Computed values

* AlNOF4 [Pmmn, No. 59]: r2SCAN+rVV10 net magnetization 0.00 μB per atom
* AlV3O6F2 [Pmm2, No. 25]: HSE (remark: the magnetic order is undecided) net magnetization 0.33 μB per atom